Computed values

| Crystal | Case | Method | Remark | Zn 1s binding energy shift in the initial-state approximation, relative to the Zn mean in the pristine film [eV] | Defect-induced initial-state shift in the Zn 1s binding energy of the same atom [eV] |
|---|---|---|---|---|---|
| gallium zinc oxide (amorphous, 1 Ga per 2 Zn) | Zn atom (bonded to 4 O; 3.47 Å from the defect) at interstitial H (charge +1; as a hydroxyl; nearest metals Zn at 2.4 Å, Zn at 2.5 Å, Ga at 2.6 Å, Zn at 2.7 Å and Ga at 3.4 Å) | r²SCAN | not checked against measurements; a learned potential made the glass; includes a lasting rearrangement of the glass; without the cell's charged background, about 0.2 eV higher per unit of positive charge; with the core hole its sign may differ | -0.01 | -0.29 |
| gallium zinc oxide (amorphous, 1 Ga per 5 Zn) | Zn atom (bonded to 4 O; 3.23 Å from the defect) at an O vacancy holding one H (charge -1; as H on metal; the missing O was bonded to 1 Ga and 3 Zn; nearest metals Zn at 1.6 Å, Zn at 2.2 Å, Zn at 2.2 Å, Ga at 2.3 Å and Zn at 3.3 Å) | r²SCAN | not checked against measurements; a learned potential made the glass; it may ionize in a larger cell; metals trap two of the electrons, and in HSE06 such forms are almost never as stable as charge +1; without the cell's charged background, about 0.2 eV higher per unit of positive charge; with the core hole its sign may differ | -0.26 | -0.27 |
| gallium zinc oxide (amorphous, 1 Ga per 1 Zn) | Zn atom (bonded to 4 O; 3.67 Å from the defect) at interstitial H (charge -1; as a hydroxyl; nearest metals Ga at 2.5 Å, Zn at 2.6 Å, Zn at 2.7 Å, Ga at 2.7 Å and Ga at 3.6 Å) | r²SCAN | not checked against measurements; a learned potential made the glass; metals trap two of the electrons; includes a lasting rearrangement of the glass; without the cell's charged background, about 0.2 eV higher per unit of positive charge; with the core hole its sign may differ | -0.06 | 0.16 |